ordered In<sub>0.5</sub>Ga<sub>0.5</sub>Bi (R3m, no. 160), Se<sub>Bi</sub> center (next to 3 Ga and 1 In), 12.5% Se-doped
functional: LAK
density of states within about 0.4 eV of the Fermi level: 0.167 states/eV per atom

GeNi<sub>3</sub>Pt<sub>5</sub>Si<sub>7</sub> (Pm, no. 6)
functional: DFT-r2SCAN
density of states within about 0.4 eV of the Fermi level: 0.271 states/eV per atom
energy of mixing from Ni8GeSi7 and Pt8GeSi7 in the Pm structure: -1.474 meV/atom